{"formula": "gas-phase reaction SeI2 + NH3 → SeI(NH2) + HI", "xc": "ωB97M-V//PBE0-D3(BJ)", "remark": "not checked against measurements", "molar enthalpy of reaction, Δ_rH_m, at 298 K [kJ mol⁻¹]": 62.7, "ΔGr at 298 K and 1 bar [kJ mol⁻¹]": 63, "ΔGr at 500 K and 1 bar [kJ mol⁻¹]": 63, "ΔGr at 700 K and 1 bar [kJ mol⁻¹]": 62}
{"formula": "bare W(110)", "case": "MoOCl4 adsorbed on a full inhibitor layer of aniline (bound by aniline → C6H6N* + ½ H2; 2.0 per nm²), less one molecule per cell,, 1.48 nm² cell", "xc": "optB88-vdW//r2SCAN+rVV10", "remark": "not checked against measurements", "adsorption energy for molecular (undissociated) adsorption, negative if favorable [eV]": -6.18}